Simulation summary

- non-crystalline In2O3, reaction In-O + H2 → In-H + H-O of one molecule with one In-O bond, one typical site: 2.23 Å bond, attacked In with 6 O neighbors, leaving O with 4 In neighbors, angles to the bond 101°, 103° and 114°: r2SCAN+rVV10 (remark: barely checked against measurements; a learned potential made the glass; probably about 0.2 eV too low, to judge by coupled cluster on molecules; the search is unsure in glasses with a metal; reducing the cations instead may be far more favourable) E(TS) − E(free molecule) − E(empty glass) 1.75 eV
- α-cristobalite SiO2(101) surface with 4.9 single silanol groups per nm², band of the antisymmetric Si-O stretch of O bonded to two Si (one mode per cell) at the reacting site before the step O-SiMe3* + SiH2Cl2 → O-SiH2Cl* + SiMe3Cl (earlier: SiMe3(NMe2) binds at O-H and loses NMe2 as HNMe2), cell area 1.6 nm²: r2SCAN+rVV10 (remark: such values missed their lab check in r2SCAN+rVV10) band position (harmonic approximation) 1084 cm^-1, harmonic wavenumber with deuterium substituted for hydrogen 1084 cm^-1
- zirconium carbide (Fm-3m, #225), vacancy-mediated indium diffusion, on the Zr sublattice, in a pair with one Zr vacancy: PBEsol on r2SCAN geometries (remark: not checked against measurements; a lower path may be missing; activation energies built on it missed their lab check) 3D migration barrier 5.62 eV, maximum saddle-point energy of the dopant-moving jumps, with the lowest dopant–vacancy pair as zero 5.49 eV
- Si0.5Ge0.5(100) passivated with OH on the Si end and H on the Ge end of every dimer, switching sides from one dimer to the next in the row, F atom (in F2N; bonded to N; accepting an H bond from O; one of 2 alike) of reacted NF3 (split into F2N (on Ge) and F (on Si)), areal coverage of 0.82 per square nanometer: r2SCAN ΔSCF on r2SCAN+rVV10 geometries (remark: not checked against measurements; one random arrangement of the alloy; other products may be lower; less sure, as electrons probably drifted into a level that the hole pulls down) F 1s core-level shift (CLS) from the line of F bound to N in gas-phase NF3 -4.51 eV, final-state effect on the F 1s core-electron binding energy shift from F bonded to N in gaseous NF3 -2.89 eV
- monoclinic gallium oxide, complex of sulfur on the oxygen site and the oxygen vacancy, at O sites with 3 Ga neighbors (average 1.91 Å) and 3 Ga neighbors (average 1.91 Å), spin moment 0 μB in the +2 charge state and 1 μB in the +1 charge state, with the +2 charge state in a metastable structure: DD-r2SCAN (remark: one charge is never the lowest (negative U)) total mass-weighted distortion ΔQ (+2/+1) 6.95 amu^½ Å, largest shift in atomic position between the relaxed +2 and +1 charge states 0.76 Å
- monoclinic HfO2 (P21/c), Ba on Hf's site next to Ba on Hf's site, charge -1, spin 1/2, about C1 symmetry, nucleus: Hf with 8 O at 2.12 to 2.32 Å, 2.32 Å from the atom with the most spin: DD-PBE0 on HSE06 geometries (remark: this charge is never the stable one) Voronoi atomic spin population ρ -0.011 electrons
- rutile germanium dioxide (P42/mnm, #136), complex of aluminum on the germanium site and gallium on the germanium site, charge 0, spin 1, about Cs symmetry, nucleus: Ge with 6 O at 1.83 to 1.95 Å, 1.95 Å from the atom with the most spin: DD-PBE0 on HSE06 geometries (remark: the isotropic part lacks core polarization) isotropic hyperfine coupling A_iso of the ⁷³Ge nucleus 4.33 MHz, ⁷³Ge axial hyperfine parameter b (defined by A∥ = a + 2b) 0.15 MHz
- c-boron nitride, silicon in an interstitial position: r2SCAN meta-GGA (remark: the guest may have taken a host atom's site) shortest Si–N separation, defect charge +1 1.70 Å, shortest Si–N separation, defect charge -1 1.72 Å
- the aqueous equilibrium [Ba(C2H5O7P2)(H2O)6]⁻ ⇌ [Ba(C2H4O7P2)(H2O)4]²⁻ + 2 H2O + H⁺, ligand, in any protonation state: 1-hydroxyethane-1,1-diphosphonate: PBE0-D3(BJ)/SMD//B3LYP-D4 with no outer waters and a literature proton hydration energy (remark: the same calculation in ωB97M-V/SMD missed its lab check; the method's mean absolute error on like measurements is 4.1 log units) −log K_a at 25 °C 13.8
- 4H-silicon carbide (P63mc, #186), complex of nitrogen on the carbon site and phosphorus on the silicon site, 4H polytype, charge 0, Cs symmetry, atom: the defect's P, with 3 C and 3 Si as neighbours: r2SCAN meta-GGA ω_E (stiffest axis, all other atoms clamped) 543 cm^-1, middle principal Einstein frequency of the atom with the rest of the lattice held fixed 541 cm^-1, Einstein wavenumber along the softest principal axis (all other atoms fixed) 305 cm^-1
- amorphous In-Ga-Zn oxide (In:Ga:Zn = 1:4:1), Ga atom (bonded to 4 O at 1.82 to 1.88 Å) (the lower in coupling of 2 such), defect-free, quenched sample 7: r2SCAN meta-GGA (remark: such values missed their lab check; a learned potential made the glass; the sign means little, as η is near 1) ⁷¹Ga quadrupolar coupling constant C_Q 14.5 MHz, EFG asymmetry parameter η 0.93
- (-111)-oriented monoclinic ZrO2 after surface hydroxylation (4.5 × 10¹⁴ OH/cm² in bridging sites), N atom (bonded to 2 H and N, and to Zr of the surface) of intact adsorbed N2H4, areal coverage of 0.75 per square nanometer: r2SCAN on r2SCAN+rVV10 geometries ground-state Bader charge of N -0.87 e, Bader charge on N in the core-hole state, including the charge of the hole -1.00 e, core-hole-induced increase in the adsorbate's Bader electron count (overestimates CT) 0.17